{"formula": "gas-phase NbI₅···SiH(CH₃)₃ adduct formed prior to ligand exchange to NbHI₄ and SiI(CH₃)₃", "case": "singlet state", "xc": "ωB97X-D3(BJ)", "Si–I distance (bond formed in the reaction) [Å]": 3.83, "Mayer bond order of the Si–I bond formed in the reaction": 0.02}
{"formula": "amorphous In-Zn oxide (In:Zn = 1:3)", "case": "O atom (bonded to 1 In and 2 Zn; 3.28 Å from the defect) at an O vacancy with one H 3.2 Å away (charge -1; as H on metal; the missing O was bonded to 4 Zn; the metals nearest to the vacant site are Zn at 1.5 Å, Zn at 1.6 Å, Zn at 2.0 Å, Zn at 2.7 Å and Zn at 3.2 Å)", "xc": "LAK on r2SCAN geometries", "remark": "such values missed their lab check; a learned potential made the glass; it may ionize in a larger cell; metals trap two of the electrons, and in HSE06 such forms are almost never as stable as charge +1", "nuclear quadrupole coupling constant C_Q of ¹⁷O [MHz]": 5.00}
{"formula": "Rh atom inserted into amorphous LaAlO₃", "case": "total charge +1, sample mean over the set of cells", "xc": "PBEsol on r2SCAN geometries", "remark": "not checked against measurements; a learned potential made the glass", "effective migration barrier over 10 Å, measured from the lowest site [eV]": 2.61}
{"formula": "reaction Al(CH3CH(CH2)CH3)F2* → Al(CH3CH(CH2)CH3)F* + F* on Al-terminated D023-ZrAl3(110)", "xc": "rev-vdW-DF2", "r(Al···F) of the scissile bond in the transition structure [Å]": 3.23, "magnitude of the imaginary frequency at the transition state in the rigid-slab approximation [cm⁻¹]": 83, "net charge on the adsorbate at the saddle point (Bader partitioning) [e]": -1.45, "ZPE correction to the forward barrier [eV]": -0.01}
{"formula": "C impurity at the coincidence interface of (111)-oriented Cu and (110)-oriented Mo", "case": "site: most stable interstitial, area per solute: 1.11 nm², matched surface cells: 10:8, rotation: 5.3°, Mo strain: 0.3% and -1.7%", "xc": "DFT (r2SCAN)", "remark": "not checked against measurements; an idealized interface, with no sites tried inside the Mo", "segregation energy relative to an interstitial site in bulk Cu (negative = favorable segregation) [eV]": -1.99}
{"formula": "Zn-doped tetragonal (P42/nmc) Hf₀.₅Zr₀.₅O₂ with Zn on 3.12% of cation sites and compensating vacancies on 1.56% of O sites", "case": "in-plane cell vectors of the polar phase's (111) plane scaled by +2% biaxial strain, own orientation of lowest energy, one special quasi-random Zr₁₆Hf₁₅ZnO₆₃ cell", "xc": "DFT (r2SCAN)", "remark": "not checked against measurements; the tetragonal cell is distorted, and is tetragonal only on average", "smallest pseudocubic lattice constant [Å]": 5.099, "middle pseudocubic lattice parameter [Å]": 5.112, "longest pseudocubic lattice parameter [Å]": 5.238}
{"formula": "ZrSi₂", "sg": "Cmcm", "case": "freestanding 4.71 nm thick membrane with (010) surface orientation, made, slab of 31 atomic layers cleaved to leave Si 2.14 Å above the underlying Zr plane on each face", "xc": "RPBE on rescaled r2SCAN geometries", "DOS at E_F [states/(eV atom)]": 0.311}
{"formula": "bare RuAl(110)", "case": "ordered monolayer of the thiol C2H6S (R-SH → RS* + ½ H2, R = ethyl), 5.32 molecules per nm², 2 per cell", "xc": "rev-vdW-DF2", "remark": "this kind of calculation missed its lab check; r2SCAN+rVV10's magnetism here may be an artefact", "film thickness from the topmost atom of the uncoated substrate to the topmost atom of the monolayer, ignoring hydrogen [Å]": 4.2}
{"formula": "Cs atom inserted into amorphous La₂O₃", "case": "total charge +1, sample mean over the set of cells", "xc": "DFT (r2SCAN)", "remark": "a learned potential made the glass", "Bader charge of Cs at the start of migration [e]": 0.77, "total magnetic moment in the initial state of migration [μ_B]": 0.0, "d_min(Cs–X), X = any atom, migration initial state [Å]": 2.79, "E_strain of the glass (initial state of migration) [eV]": -0.64}
{"formula": "ZrSiO₄", "sg": "I4₁/amd", "case": "v_Si-P_Si complex, Cs geometry, charge q = 0", "xc": "PBEsol at r2SCAN's lattice", "mean separation of the defect's phosphorus atom from 4 neighbouring oxygen atoms [Å]": 1.551, "O-O bond distance at the defect site [Å]": 1.312}
{"formula": "amorphous In-Ga-Zn oxide (In:Ga:Zn = 3:2:1)", "case": "In atom (bonded to 5 O; to 6 O without the defect; 3.89 Å from the defect) at an O vacancy (charge 0; the missing O was bonded to 1 In, 1 Ga and 1 Zn; nearest metals Zn at 1.6 Å, Ga at 1.6 Å, In at 2.2 Å, Ga at 3.2 Å and Ga at 3.7 Å)", "xc": "HSE06 on r2SCAN geometries", "remark": "such values missed their lab check, which had only other elements; a learned potential made the glass; the sign means little, as η is near 1", "¹¹⁵In quadrupolar coupling constant C_Q [MHz]": -226}
{"formula": "4H-SiC", "case": "Ti_Si-Sc_Si complex, 4H polytype, charge 0, spin 1/2, on the quasi-cubic site of Si and the quasi-cubic site of Si, about C1 symmetry, nucleus: Si with 4 C at 1.86 to 1.88 Å, 1.86 Å from the atom with the most spin, mean of 2 alike", "xc": "hybrid DFT (HSE06)", "remark": "the isotropic part lacks core polarization", "isotropic ²⁹Si hyperfine parameter A_iso [MHz]": 28.6, "axial component b of the ²⁹Si hyperfine tensor (A∥ = a + 2b) [MHz]": 0.53}
{"formula": "WC", "sg": "P6̄m2", "case": "vacancy-assisted Ir migration, occupying the C lattice site, associated with a missing C atom", "xc": "PBEsol on r2SCAN geometries", "remark": "not checked against measurements; the host rearranges differently round the pair and the lone vacancy", "solute–vacancy binding energy (positive = attractive) [eV]": 1.43}
{"formula": "ZnO", "sg": "P6₃mc", "case": "wurtzite, uniaxial compression along [21̄1̄0], all other stress components relaxed", "xc": "DFT (r2SCAN)", "ε_trans along [0001] at ε_axial = −12% [%]": 2.7}
{"formula": "Ta2C", "sg": "P-3m1", "case": "interstitial Fe", "xc": "RPBE on r2SCAN geometries", "atomic magnetic moment of iron [μ_B]": 1.30}
{"formula": "Aurivillius-phase SrBi₂Ta₂O₉", "sg": "Cmc2₁", "case": "Li_Sr", "xc": "r2SCAN with HSE06 band edges + a polaron self-interaction correction", "remark": "a charge may not be stable; such peaks were too low in GaN; this method missed its lab check on levels", "luminescence peak if a centre of charge 0 captures an electron radiatively [eV]": 1.67}